DFT results

Calculations on rhombohedral Al12Mg16La [No. 160] with r2SCAN yield a resistivity times mean free path along worst axis of 25.2 ×10⁻¹⁶ Ω m².